RhPd2Au3Be4 in Amm2 by SCAN → E_f -0.50 eV per atom
Zr3C2N in P4/nmm by DFT-r2SCAN → E_f -1.34 eV per atom
monoclinic ZrCd2SiN4 in Pc, No. 7 by DFT-r2SCAN → E_f -0.79 eV per atom
orthorhombic SnCu2BaS4 in Ama2, No. 40 by DFT-r2SCAN → E_f -0.97 eV per atom
orthorhombic ZnHfSi in Pnma, No. 62 by DFT-r2SCAN → E_f -0.51 eV per atom
Rb2CdZnH2Te2 in Pna21 by r2SCAN+rVV10 → E_f -0.62 eV per atom
trigonal TaCo2AsO6 in P-3, No. 147 by r2SCAN+U+rVV10 → E_f -1.95 eV per atom
monoclinic K3SbO4 in P2/c, No. 13 by r2SCAN+rVV10 → E_f -1.76 eV per atom